Calculations on O vacancy in the vicinity of the a-InGaZnO4/a-Al2O3 interface (3.9 Å into the amorphous InGaZnO4 from interface 2, at a site bonded to 3 Ga + 1 Zn) with TASK (remark: one site in one model; a metastable level in HSE06; the glass itself may hold the carrier; an unsure charge correction; the same calculation in HSE06 missed its lab check) yield a transition level above valence band of amorphous InGaZnO4 (+1/0) of 1.97 eV.